DFT results

compound, system, functional, result
gaseous H2SO4⁺, "doublet, cation of: sulfuric acid", ωB97X-D3(BJ), net charge on each OH group from Hirshfeld population analysis 0.21 e; Hirshfeld charge on S 0.68 e; Hirshfeld charge on each O atom that bears no H -0.05 e; net spin population on each OH unit in the Hirshfeld (stockholder) scheme 0.01; spin population (Hirshfeld) of the sulfur atom 0.01; Hirshfeld spin population on each O atom that bears no H 0.49
gaseous HOCH2CH2OH⁺, "doublet, cation of: ethylene glycol", ωB97X-D3(BJ), net charge on each OH group from Hirshfeld population analysis 0.17 e; net charge on each CH₂ group from Hirshfeld population analysis 0.33 e; net spin population on each OH unit in the Hirshfeld (stockholder) scheme 0.21; net spin population on each CH₂ unit in the Hirshfeld (stockholder) scheme 0.29